[HSE06 on r2SCAN geometries] amorphous InGaZnO4 of low density (4.75 g/cm³), Ga atom (bonded to 4 O; 3.70 Å from the defect) at interstitial H (charge -1; as a hydroxyl; nearest metals Zn at 2.5 Å, Zn at 2.5 Å, Zn at 3.2 Å, Ga at 3.6 Å and In at 3.6 Å) (remark: such values missed their lab check; a learned potential made the glass; metals trap two of the electrons, and in HSE06 such forms are almost never as stable as charge +1): ⁷¹Ga quadrupole coupling C_Q (eQV_zz/h) = -25.0 MHz
[r2SCAN + T-matrix and Boltzmann transport] zinc-blende indium arsenide, Ca_In defect, charge -1, no free-carrier scattering, 1e20 defects/cm³ (remark: this method missed its lab check on dopants that give free carriers; the defect's scattering is probably a little low; the host's gap nearly or wholly closes in this functional): avg. phonon-defect relaxation rate 1/τ_def (f = 0.5 THz) = 0.41 ns⁻¹, avg. phonon-defect relaxation rate 1/τ_def (f = 1 THz) = 22 ns⁻¹, avg. phonon-defect relaxation rate 1/τ_def (f = 1.5 THz) = 67 ns⁻¹, avg. phonon-defect relaxation rate 1/τ_def (f = 2 THz) = 33 ns⁻¹
[r2SCAN+rVV10] β-Si3N4(0001) with 6.0 NH2 and 6.0 NH per nm², after adsorbing 1.3 HF per nm², 1.50 nm² cell (remark: from a provisional projection): back-bond strength as mean ICOHP before modification, Si–N bonds that stay intact at surface Si bonding to 1 added F = -8.21 eV, back-bond strength as mean ICOHP after modification, intact Si–N bonds of surface Si bonded to 1 added F = -8.55 eV
[HSE06 on r2SCAN geometries] 4H-SiC (P63mc) with N on 1.56% of the C sites (7.6×10²⁰ cm⁻³), periodic array of neutral dopants, site beside 4 Si (quasi-cubic), at the undoped r2SCAN lattice, site symmetry 3m, no spin-orbit coupling (remark: this method missed its lab check; another form is close in energy, and other methods may prefer it): c-axis optical effective mass of the undoped host at the same electron density in the rigid-band approximation = 0.559 m_0, free-carrier optical mass for light polarized perpendicular to c (rigid-band host, equal electron concentration) = 0.364 m_0
[r2SCAN with spin–orbit coupling] HfNiSi in Pnma, r2SCAN structure, axes b < a < c: mean Fermi velocity vF = 2.73 ×10⁵ m/s
[r2SCAN+rVV10] H-terminated Si(110) (one H per surface Si atom), etch step (*Si)(*SiH)SiH2 + H(g) → (*SiH)SiH3 + *Si• (H• breaking the Si-Si back bond; once the site has reacted with 1 H2), 1.25 nm² cell: shift in the cell's outward dipole moment in the adsorbed-product state, referenced to the surface before the step = -0.03 e Å
[rev-vdW-DF2] cyclo[C(C)CCHC(CC)CHCH] adsorbed on Ru(0001) precovered with 9.8 O per nm², 1.02 nm² cell (remark: this method missed its lab check on clean surfaces; the layer rearranges into a higher form than its reference, and a lower one may exist): formation energy referenced to gas-phase CH4 and H2 = 13.53 eV, adsorption energy difference from the bare surface (positive if weaker) = 3.57 eV
[LC-ωPBE-D3(BJ)/SMD//B3LYP-D4] the aqueous cleavage of the Si-N bond of Si(CH3)(NH2)2-NHSiH3 (a cluster model of SiCN) by acid hydrolysis with H3O⁺, 3 further explicit waters, etchant at 1 mol/L, associative path (remark: this method missed its lab check; the change with temperature is unreliable; probably overstates the barrier, as another protonated group would leave first; ωB97M-V's Si-N barriers are far below those from measured etch rates): per-bond log10 TST rate (rate in s⁻¹) for 1 M etchant at T = 80 °C = 2.3, per-bond log10 TST rate (rate in s⁻¹) for 1 M etchant at T = 160 °C = 4.1